Simulation summary

With r²SCAN, we obtain for Cu2 Ni3 Pt2 Rh1 [C2/m] a density of 13.31 g/cm³, a mean distance to the nearest neighbour of 2.566 Å, a lattice constant a of 7.108 Å, a lattice constant b of 7.522 Å, a lattice constant c of 5.133 Å and a β of the conventional cell of 133.6 °.

With optPBE-vdW, we obtain for a neutral Sr interstitial in SrCu3O4 [P4/mmm] (32-atom cell) a density of states within about 0.4 eV of the Fermi level of 0.363 states/eV per atom, a spin polarisation near the Fermi level of 6.92 %, a net spin moment of the cell of 1.829 μB and a largest spin moment on one atom of 0.413 μB.

Calculations on a selenium atom occupying a tellurium lattice site (site 1 of 4) in Nb1 Ta1 Te8 Zr2 [P-3m1] (1 in 24) with vdW-DF-C09 yield a density of states within about 0.4 eV of the Fermi level of 0.523 states/eV per atom.

With r²SCAN, we obtain for a tetragonal antiperovskite Cr<sub>3</sub>NAs(100) slab (5.3 Å film) (remark: doubtful) a mean distance to the nearest neighbour of 2.016 Å, a distance between the film's outermost nuclei of 4.481 Å and a shortest distance between two atoms of 1.881 Å.

Calculations on a cadmium atom occupying a tin lattice site in P1 Sn3 Zr5 [P6<sub>3</sub>/mcm] (1 in 12) with DFT-LDA (remark: doubtful: it includes the strain energy of another functional's geometry) yield a substitution energy of 1.55 eV.

Calculations on a gallium atom occupying a zinc lattice site in Ir1 La1 Zn1 [P31m] (1 in 9) with HSE yield a density of states within about 0.4 eV of the Fermi level of 0.399 states/eV per atom.

Calculations on Hg substituting for In in Ca2PdIn [P4/mmm] (1 in 8) with r2SCAN+SOC yield a density of states within about 0.4 eV of the Fermi level of 0.482 states/eV per atom.

With GGA-PBEsol, we obtain for Nb1 O8 Sr3 Ta1 [R3m] an energy of formation of -3.00 eV per atom.

With HLE17, we obtain for the (101) surface of CaWO4 [I41/a] (9.5 Å film) an ionization potential of 7.74 eV.

Calculations on a chlorine atom occupying a selenium lattice site (site 2 of 9) in a sheet of Hf1 S1 Se9 Sn4 (1 in 18) with mBEEF (remark: doubtful) yield a work function of 5.47 eV.

Calculations on a Lu1 Na1 Po2(11-20) slab [R-3m] (4.4 Å film) with HSE yield a surface energy of 0.33 J/m².

Calculations on P2 S6 Ti1 [R3] with r2SCAN+D3(BJ) yield a mean electron mass of 1.60 electron masses.